Simulation summary

compound & symmetry & system & theory & remark & magnetic moment [μB per atom] \\
\hline
MnFe$_{8}$Co$_{3}$Pd$_{4}$ & P4mm & constrained to the MnFe$_{8}$Co$_{3}$Ni$_{4}$ lattice & DFT-PBEsol & doubtful & 1.2 \\
MnS & P4$_{2}$/mnm & constrained to the CdS lattice & DFT (LDA) & - & 2.5 \\
Co$_{8}$NiPd & P3m1 & - & DFT-PBEsol & - & 1.4 \\
PdFe$_{2}$Te$_{4}$ & C2/m & two-up, two-down spin sequence & DFT-r2SCAN & - & 0.0 \\
VSn$_{2}$S$_{4}$Se$_{2}$ & P$\bar{3}$m1 & - & vdW-DF2 & - & 0.1 \\
ScFe$_{2}$Ga$_{4}$ & I4/mmm & at a pressure of 8 GPa & MS1 & - & 0.5 \\
Cs$_{2}$LiCrH$_{6}$ & P$\bar{3}$m1 & ferromagnetically ordered & ωB97X & - & 0.3 \\
Ru$_{2}$FeAl & Fm$\bar{3}$m & tetrahedral spin order & DFT-HSE06 & - & 0.0 \\